Crystal  Space group  Case  Theory  Remark  Surface energy σ [J/m²]
(110) tetragonal V3Ni2 surface  I4/mmm  thickness t = 3.5 Å  DFT (PBEsol)  -  2.85
(110) triclinic La3AuS6 surface  P-1  thickness t = 3.6 Å  HSE06 hybrid DFT  -  0.50
(010) monoclinic Ta2Se3 surface  P21/m  thickness t = 10.1 Å  PET-OMat-S (machine-learned potential)  -  0.72
(10-10) hexagonal LaRuIn surface  P-62m  thickness t = 12.9 Å  HISS  doubtful: it includes the strain energy of another functional's geometry  0.93
(100) tetragonal MoPd8 surface  I4/mmm  thickness t = 8.2 Å  MEAM (force field)  -  1.77
tetragonal LaSb (lanthanum antimonide)  P4/mmm  (110) surface, thickness t = 17.5 Å  r2SCAN+rVV10  doubtful: it includes the strain energy of another functional's geometry  0.87
(0001) D019 Co3Pt surface  P63/mmc  thickness t = 8.2 Å  EAM (force field)  -  2.31
(001) orthorhombic LaIrIn4 surface  Pmma  thickness t = 22.3 Å  PET-OMAD-S (machine-learned potential)  -  0.77